DFT results

[RPBE//rev-vdW-DF2] the reaction SiCl* → Cl* + Si* on Rh(111): activation barrier from the adsorbed reactant = 1.06 eV